According to r2SCAN+rVV10, Y2TaS5 [P-1] has a density of 4.96 g/cm³, an energy above competing phases of 56 meV/atom and a cohesive energy of 5.97 eV/atom.

At the r2SCAN level, NaAgSiF6 [P2_1/c] shows a theoretical band gap of 3.89 eV.

At the r2SCAN level, Co2NiIr3 [P-62m] shows a formation energy of 0.01 eV per atom.

At the r2SCAN+rVV10 level, HgBeO2 [P2_1] shows a formation energy of -1.61 eV per atom.

According to r2SCAN, CaNdCo2 [R3m] (remark: 4f moments left out) has a magnetic moment of 0.00 μB per atom.

According to r2SCAN, Na2LiMnAs2 [Ibam] has a bulk modulus of 35 GPa.

According to r2SCAN, the (121) Mn4Pd surface [I4/m] has a work function of 4.38 eV.

According to r2SCAN+U, Li3Cr4O8 [P1] has a largest atomic moment of 2.39 μB, a magnetisation of 0.42 T and a lead of parallel spins over the best other order of -24 meV per magnetic atom.

At the HSE06 level, LiMnGaF6 [P321] shows a theoretical least direct gap of 5.43 eV, a density of 3.95 g/cm³ and an energy above competing phases of -16 meV/atom.

At the r2SCAN level, CoSnGe [P4/nmm] shows a formation energy of 0.20 eV per atom.

At the PBEsol+DMFT at 600 K with a fixed double counting level, Co2GaGe [P-6m2] (double counting: fixed, bands: pbesol, kelvin: 600) shows a magnetic ions' share of the states at the poorer edge of the gap by DMFT, taken as 0 if there is no gap or a wide band sets it of 0.00 %.

At the PBEsol+DMFT at 600 K with a fixed double counting, paramagnetic level, Co2SnGe [P2_1/c] shows a paramagnet's gap by DMFT of 0.0 eV, a mass enhancement by DMFT of 1.39, an electronic heat capacity coefficient γ by DMFT, per formula unit of 9.3 mJ/(mol K²), a largest instantaneous local moment along one axis by DMFT of 1.38 μB and a paramagnet's largest lasting local moment along one axis by DMFT of 0.20 μB.

According to r2SCAN+U, CrWO4 [Cmmm] has a largest atomic moment of 2.47 μB, a magnetisation of 0.73 T and a lead of parallel spins over the best other order of 12 meV per magnetic atom.

According to r2SCAN, ScNb2Pd [P4mm] has a formation energy of -0.20 eV per atom.

According to r2SCAN+rVV10, ScNiZn3Bi4 [R3m] has a formation energy of -0.09 eV per atom.

According to r2SCAN+U, V5SiO8 [F-43m] has a density of 4.69 g/cm³ and an energy above competing phases of 15 meV/atom.